First-principles data

Calculations on interstitial Ru in zinc-blende AlAs in F-43m (with the pure elements as reservoirs) with HSE06 (remark: a lower state may be missing; a hybrid suits this metal reservoir poorly; not checked against measurements) yield a ΔHf (EF = E_VBM + Eg/2) of 1.78 eV, a lowest-formation-energy charge state at midgap of 0.00 e, a charge-state +2 formation energy (EF at the VB maximum) of 0.33 eV, a charge-state +1 formation energy (EF at the VB maximum) of 0.80 eV and a charge-state 0 formation energy (EF at the VB maximum) of 1.78 eV.

Calculations on interstitial C in 2H-MoS2 in P63/mmc (with the pure elements as reservoirs) with rev-vdW-DF2 with HSE06 band edges (remark: a lower state may be missing; not checked against measurements) yield a ΔHf (EF = E_VBM + Eg/2) of 3.47 eV and a lowest-formation-energy charge state at midgap of -1 e.

With r²SCAN with HSE06 band edges, we obtain for substitutional Se on the N site in GaN (μi = μi(pure element) for every species) (remark: not converged with the cell's size; not checked against measurements) a ΔHf (EF = E_VBM + Eg/2) of 1.81 eV and a lowest-formation-energy charge state at midgap of 1 e.

Calculations on substitutional B on the O site in LiNbO3-type LiO3Ta (μi = μi(pure element) for every species) with HSE06 (remark: an unsure finite-size correction; not checked against measurements) yield a ΔHf (EF = E_VBM + Eg/2) of 0.59 eV, a lowest-formation-energy charge state at midgap of 5 e and a charge-state +5 formation energy (EF at the VB maximum) of -13.13 eV.

With rev-vdW-DF2 with HSE06 band edges, we obtain for the H interstitial in rhombohedral GaInO4Zn in R3m, #160 (μi = μi(pure element) for every species) (remark: a lower state may be missing; not checked against measurements) a ΔHf (EF = E_VBM + Eg/2) of -0.73 eV and a lowest-formation-energy charge state at midgap of 1 e.

With rev-vdW-DF2 with HSE06 band edges, we obtain for substitutional Y on the In site in bixbyite In2O3 in Ia-3, #206 (at the 24d position, 6 × O at ⟨d⟩ = 2.19 Å, all Δμ = 0 relative to the elements) (remark: not checked against measurements) a ΔHf (EF = E_VBM + Eg/2) of -4.74 eV and a lowest-formation-energy charge state at midgap of 0.00 e.

With r²SCAN with HSE06 band edges, we obtain for substitutional Rh on the Si site in tetragonal GeSi3 in P-4m2, #115 (ordered alloy, 1c site coordinated by 4 Si (mean distance 2.36 Å), elemental reservoirs) (remark: not checked against measurements) a ΔHf (EF = E_VBM + Eg/2) of 0.41 eV and a lowest-formation-energy charge state at midgap of 1 e.

Calculations on substitutional Cr on the Si site in 4H-CSi (at the 2b position with 4 carbon neighbors averaging 1.89 Å away, atoms exchanged with the elements in their pure form) with HSE06 (remark: a hybrid suits this metal reservoir poorly; not checked against measurements) yield a ΔHf (EF = E_VBM + Eg/2) of 2.69 eV, a lowest-formation-energy charge state at midgap of 0.00 e, a charge-state +1 formation energy (EF at the VB maximum) of 2.63 eV, a charge-state 0 formation energy (EF at the VB maximum) of 2.69 eV, a charge-state -1 formation energy (EF at the VB maximum) of 5.05 eV and a charge-state -2 formation energy (EF at the VB maximum) of 8.10 eV.

With HSE06, we obtain for substitutional N on the O site in monoclinic HfO4Zr in P21, #4 (ordered alloy, Wyckoff position 2a, neighbors: 2 Zr + 1 Hf + 1 O, mean distance 2.21 Å, elemental reservoirs) (remark: not checked against measurements) a ΔHf (EF = E_VBM + Eg/2) of 4.70 eV, a lowest-formation-energy charge state at midgap of -1 e, a charge-state +4 formation energy (EF at the VB maximum) of -0.96 eV, a charge-state +3 formation energy (EF at the VB maximum) of -0.01 eV, a charge-state +2 formation energy (EF at the VB maximum) of 1.71 eV and a charge-state +1 formation energy (EF at the VB maximum) of 3.46 eV.

Calculations on the F interstitial in zinc-blende BP in F-43m, #216 (μi = μi(pure element) for every species) with HSE06 (remark: a lower state may be missing; not checked against measurements) yield a ΔHf (EF = E_VBM + Eg/2) of 1.68 eV, a lowest-formation-energy charge state at midgap of 1 e, a charge-state +1 formation energy (EF at the VB maximum) of 0.69 eV, a charge-state 0 formation energy (EF at the VB maximum) of 1.82 eV and a charge-state -1 formation energy (EF at the VB maximum) of 3.41 eV.

Calculations on substitutional C on the S site in zinc-blende CdS in F-43m, #216 (μi = μi(pure element) for every species) with HSE06 (remark: not checked against measurements) yield a ΔHf (EF = E_VBM + Eg/2) of 6.85 eV, a lowest-formation-energy charge state at midgap of 0.00 e, a charge-state 0 formation energy (EF at the VB maximum) of 6.85 eV, a charge-state -1 formation energy (EF at the VB maximum) of 8.03 eV and a charge-state -2 formation energy (EF at the VB maximum) of 10.02 eV.

Calculations on the Al interstitial in InP (μi = μi(pure element) for every species) with HSE06 (remark: a lower state may be missing; not checked against measurements) yield a ΔHf (EF = E_VBM + Eg/2) of 1.79 eV, a lowest-formation-energy charge state at midgap of 3 e, a charge-state +3 formation energy (EF at the VB maximum) of -0.33 eV, a charge-state +2 formation energy (EF at the VB maximum) of 0.45 eV and a charge-state +1 formation energy (EF at the VB maximum) of 1.61 eV.